Simulation summary

[r2SCAN] BN [F-43m], in tension along [110], other stresses relaxed: minimum phonon frequency over q-points commensurate with a small supercell at a tensile strain of 10% (excluding acoustic modes at Γ, imaginary given as negative) = 15.24 THz, minimum phonon frequency over q-points commensurate with a small supercell at a tensile strain of 12.5% (excluding acoustic modes at Γ, imaginary given as negative) = 14.37 THz
[RPBE on r2SCAN+rVV10 geometries] one Mg atom on freestanding graphene with a single C vacancy surrounded by 3 substitutional N atoms in place of its rim atoms (remark: the same calculation in r2SCAN+rVV10 missed its lab check): maximum binding energy over all sites, relative to the free atom (positive = bound) = 2.88 eV, transition-state energy for penetration relative to the free atom = -0.73 eV, lowest-energy-site energy with respect to an adatom on the pristine monolayer = -2.93 eV, energy of the penetration transition state referenced to the adatom on the pristine sheet = -0.78 eV
[HSE06 on r2SCAN geometries] amorphous phase of In-Ga-Zn-O with 2:1:3 cation stoichiometry, H atom (of a hydroxyl; nearest O at 0.980 and 2.34 Å; its O has Zn at 2.00 Å (which has 4 O), In at 2.14 Å (5 O), In at 2.15 Å (5 O); H at 1.58 Å) at an O vacancy holding two H (charge +2; as one H on metal and a hydroxyl; the missing O was bonded to 1 In and 3 Zn; nearest metals Zn at 1.7 Å, Zn at 2.2 Å, Zn at 2.2 Å, In at 2.5 Å and Zn at 3.0 Å) (remark: such values missed their lab check, which had only other elements; a learned potential made the glass): ²H QCC (C_Q) = 0.252 MHz, quadrupole asymmetry parameter η = 0.04
[PBEsol ΔSCF on r2SCAN+rVV10 geometries] OH-terminated amorphous InGaZnO₄ (6.9 OH nm⁻²), O atom (in HMoO3; bonded to Mo, and to Ga of the surface) of the adsorbed product of the step O-MoO2Cl* + H2O → O-MoO2(OH)* + HCl (earlier: MoO2Cl2 binds at O-H and loses Cl as HCl), coverage 0.86 per nm² (remark: not checked against measurements; one small patch, and a learned potential made the glass; the surface is metastable, as it has a lower form; the product may have lower forms): O 1s core-level shift (CLS) from the line of O bound to Mo in gas-phase MoO₂Cl₂ = -2.39 eV
[PBEsol on r2SCAN geometries] 1L-MoS₂, one impact of a neutral 15 eV Ar atom, incident along the normal, aimed at a point 0.1 Å from the highest Mo atom, on a line that passes 1.77 Å from S at the top and 1.80 Å from S at the top, slab at 0 K, at the moment of the greatest force on the projectile (remark: not checked against measurements; one trajectory, not a mean): E_pot − E_pot(slab at rest, projectile at ∞) = 8.10 eV
[r2SCAN] monoclinic HfO₂, Au on the Hf site, net spin 1 μB at charge -4 and 0 μB at charge -5 (remark: it has rearranged away from the named sites; one charge is never the lowest (negative U); an unsure charge correction; such energies were too low in their lab check): vertical optical transition energy for electron ionization at q = -5 = 2.29 eV
[r2SCAN] layered hexagonal GaN (layers constrained to be planar) co-doped with 2.08% Be on the cation sublattice and 2.08% O on the anion sublattice, stress-free, one quasi-random Ga47BeN47O cell (remark: not checked against measurements): unit-cell edge length a = 3.289 Å, c = 4.774 Å
[LAK on r2SCAN geometries] amorphous phase of In-Ga-Zn-O with 1:1:4 cation stoichiometry, O atom (bonded to 1 Ga and 2 Zn at 1.85 to 1.90 Å), defect-free, quenched sample 3 (remark: such values missed their lab check; a learned potential made the glass): ¹⁷O quadrupole coupling C_Q (eQV_zz/h) = 3.54 MHz
[r2SCAN] substitutional Al on Si sites at the (112)[11̄0] symmetric tilt grain boundary of C11b-WSi₂, one solute atom per 0.82 nm² (remark: not checked against measurements): lowest segregation energy, referenced to a substitutional site in bulk WSi₂ (negative values favour segregation) = -0.09 eV
[RPBE//rev-vdW-DF2] CH₃NC(CH₃)NC* → CH₂NC(CH₃)NC* + H* on Ni(111): activation barrier relative to the adsorbed reactant = 1.03 eV
[RPBE//r2SCAN+rVV10] clean w-ZnO(101̄0), ligand transfer O* + COCl2 → O-COCl* + Cl*, which hands Cl to a top Zn atom (originally bonded to 3 O), 1.34 nm² cell (remark: not checked against measurements): E_ads before reaction (negative = bound) = 0.11 eV, reaction energy from the separated reactants to the product = -1.97 eV
[PBEsol ΔSCF on r2SCAN+rVV10 geometries] pristine RuAl (110) facet, surface Al atom (bonded to 6 Ru and Al, and to O of the adsorbate; 0.1 Å above the adsorbate-free surface's top heavy atom; one of 2 alike) beside reacted O2 (split into 2 × O (on Al and Ru)), coverage 1.00 per nm² (remark: its lab check passed, but had no case like this; other products may be lower): Al 2p3/2 binding energy shift relative to the substrate peak = 0.49 eV
[r2SCAN+rVV10] densified glassy SiO₂, one H2 molecule, at one cell's lowest site, centred 2.76 Å from the nearest atom of the undisturbed glass, closest contact H to O 2.47 Å (remark: not checked against measurements; the glass is a bond-switching model): solution energy E_sol (gas-phase reference, negative = bound) = -0.10 eV, zero-point correction to the dissolution energy = 0.08 eV
[r2SCAN+rVV10] NiSi₂/Al₀.₆₇Sc₀.₃₃N/NiSi₂ stack in short circuit ((0001)-oriented wurtzite film, Si-terminated (111) electrodes), 8 cation planes thick, ordered alloy with zigzag chains of the rarer cation, fluorite-type NiSi2 strained to fit the film, abrupt single-domain model, polarized from bottom to top, with one N moved from the film's outermost layer into the electrode at the top interface, one per 83 Å², neutral cell, planes counted from the interface that the polarization points away from (remark: not checked against measurements): DOS(EF) of cation plane 7 = 0.0076 per eV per cation, DOS(EF) of cation plane 8 = 0.043 per eV per cation
[B2GP-PLYP-D3(BJ)//ωB97X-D3(BJ)] the gas-phase dissociative electron attachment e⁻ + ZnFCl → ZnCl + F⁻ (remark: not checked against measurements): thermochemical threshold Eth(0 K) = 1.76 eV
[HSE06 ΔSCF on r2SCAN+rVV10 geometries] bare Si(100), with buckled dimers (p(2×2)), Si atom (bonded to 2 Cl, and to 2 Si of the surface) of intact adsorbed SiCl2, coverage 0.85 per nm² (remark: not checked against measurements; at best metastable, as a reacted form is lower): silicon 2p3/2 core-electron binding energy shift (ΔCEBE) from Si bonded to 2 Cl in gaseous SiCl₂ = -3.26 eV